DFT results

According to PBEsol, NbNi2Sn intermetallic (Fm-3m) has a ΔEf of -0.24 eV atom⁻¹.

At the SevenNet-0 (machine-learned potential) level, GdCoSi (gadolinium cobalt silicide) (P4/nmm) shows a ΔEf of -0.77 eV atom⁻¹.

According to PET-OMAD-S (machine-learned potential), Al2AgCuSe2Te2 (P1) has a ΔEf of -0.41 eV atom⁻¹.

At the r2SCAN level, NbPdGe (niobium palladium germanide) (P63mc) shows a ΔEf of -0.39 eV atom⁻¹.

At the SCAN+rVV10 level, In3ZnAsSe4 (P1) shows a ΔEf of -0.59 eV atom⁻¹.

According to HSE06, Pb5Se4Te (C2/m) (remark: doubtful: it includes the strain energy of another functional's geometry) has a ΔEf of -0.57 eV atom⁻¹.

At the MACE-MPA-0 (machine-learned potential) level, Ta8Ni3C (tantalum nickel carbide) (P422) shows a ΔEf of -0.15 eV atom⁻¹.

According to r2SCAN, AlGa2SbTe3 (Cm) has a ΔEf of -0.38 eV atom⁻¹.

According to PET-OMat-S (machine-learned potential), Ti2Ge (P-62m) has a ΔEf of -0.62 eV atom⁻¹.

According to r²SCAN+rVV10, BaRuAsO6 (P312) (remark: not the ground state) has a ΔEf of -1.82 eV atom⁻¹.

At the HSE06 level, SrPtO3 (strontium platinum oxide) (Imma) shows a ΔEf of -1.47 eV atom⁻¹.

According to PBEsol, Ba2AgN (barium silver nitride) (R3m) has a ΔEf of -0.35 eV atom⁻¹.